DFT results

The band of the symmetric N-H stretch of weakly hydrogen-bonded NH2 bonded to Si (one mode per cell) at the reacting site after the step N-H* + Hf(NMe2)4 → N-Hf(NMe2)3* + HNMe2 on β-Si3N4(0001) (NH2: 6.0 nm⁻², NH: 6.0 nm⁻²) (1.5 nm² cell) was studied in r2SCAN+rVV10 (remark: such values missed their lab check in r2SCAN+rVV10; the product may have lower forms; rough for a hydrogen-bonded group), where its anharmonic frequency (Morse estimate) equals 3342 cm^-1.

Within LAK on r2SCAN geometries, an O atom (bonded to 3 In and 1 Ga; 3.28 Å from the defect) at interstitial H (charge -1; as H on metal; nearest metals In at 1.9 Å, In at 2.0 Å, Zn at 2.7 Å, Ga at 2.9 Å and In at 3.4 Å) in amorphous indium gallium zinc oxide with an atomic ratio of In:Ga:Zn = 3:1:1 (remark: such values missed their lab check; a learned potential made the glass; usually not the lowest form at this charge) is found to have a ¹⁷O quadrupolar coupling constant C_Q of 3.60 MHz.

Within r2SCAN+rVV10, Li on Bi's site in BiSbTe3 (P2/m) (an ordered alloy) is found to have a lithium Bader net charge at a total defect charge of -2 of 0.89 e.

the first intermediate in the aqueous cleavage of the Si-N bond of Si(NHSiH3)(NH2)2-NH2 (a cluster model of silicon nitride) by OH⁻ with N(CH3)4⁺ (3 further explicit waters, etchant at 1 mol/L, its parts already together, associative path; at this point: adduct) was studied in B3LYP-D4/C-PCM, where its length of the Si–N bond to the leaving group equals 1.749 angstrom, its new-bond length d(Si–O) equals 1.848 angstrom and its bond angle between the newly attached and departing groups equals 89 degrees.